We ran r2SCAN meta-GGA on Fe2Co5Sn [Pbam] and found that its ΔH_f is 0.06 eV/atom.
We ran r2SCAN+rVV10 on Ga₂Te₅ [C2/m, monoclinic] and found that its energy barrier for interlayer sliding is 3.65 meV/Å^2 and its energy barrier for interlayer sliding at the more resistant gap if two exist is 3.65 meV/Å^2.
We ran r2SCAN+rVV10 on the (201̄) surface plane of Pb₂Te₃ [C2/c, monoclinic] and found that its surface formation energy is 0.41 J/m2.
When Mg2ZnO3 [P-3m1] is calculated with r2SCAN meta-GGA, the elongation of the equilibrium morphology is 1, the flatness of the Wulff polyhedron is 1, the Wulff area fraction of the main facet family is 100 %, the mean specific surface energy of the Wulff polyhedron is 1.00 J/m2, the formation energy at a particle size of 5 nm is -2.406 eV/atom and the degree of sphericity of the equilibrium crystal habit is 0.806.